[DFT-PBE] ordered Sn0.5Ge0.5N (space group Ima2), (0 1 0) surface, 11.7 Å thick film: surface energy = 0.99 J/m²